| crystal | symmetry | functional | remark | bulk-to-shear modulus ratio | longitudinal sound velocity [km s⁻¹] | transverse sound velocity [km s⁻¹] | mean sound speed [km s⁻¹] | characteristic Debye temperature Θ [K] | glass limit of κ_lat [W m-1 K-1] |
|---|---|---|---|---|---|---|---|---|---|
| Ca5Pt4Ag | P4/mmm, no. 123 | DFT-r2SCAN | metallic, and in good metals electrons carry most of the heat | 2.14 | 3.61 | 1.94 | 2.17 | 231 | 0.54 |